{"compound": "OsRuN4", "space_group": "P2/m, No. 10", "system": "1 + 1 superlattice", "method": "HSE06", "incompressibility [GPa]": 369}
{"compound": "Fe2Pt3Co", "space_group": "P4/mmm, No. 123", "method": "PET-OMat-S (machine-learned potential)", "incompressibility [GPa]": 177}
{"compound": "ordered Zr0.5Ti0.5Te0.25S0.25Se1.5", "space_group": "Pm, No. 6", "system": "1 + 1 superlattice", "method": "r2SCAN+D3(BJ)", "mean separation ⟨d⟩ between zirconium and its 6 closest neighbors [angstrom]": 2.715, "mean separation ⟨d⟩ between titanium and its 6 closest neighbors [angstrom]": 2.556}
{"compound": "VZnAlGa", "space_group": "I-4m2", "system": "3 + 3 superlattice", "method": "vdW-DF", "theoretical energy gap [eV]": 0.00}
{"compound": "W2B3", "space_group": "Cmcm, No. 63", "method": "PET-OMat-S (machine-learned potential)", "enthalpy of formation [eV per atom]": -0.20}
{"compound": "Ta2Mo2CoIrRh2", "space_group": "Pmmm, No. 47", "system": "1 + 1 superlattice", "method": "HSE06", "theoretical energy gap [eV]": 0.00}
{"compound": "ordered Sr0.5Ca0.5O", "space_group": "R-3m, No. 166", "system": "2 + 2 superlattice", "method": "HSE06", "theoretical energy gap [eV]": 4.89}
{"compound": "MgLa2CoCd", "space_group": "P4/mmm, No. 123", "method": "MVS", "density of states within about 0.4 eV of the Fermi energy [states/eV per atom]": 0.773}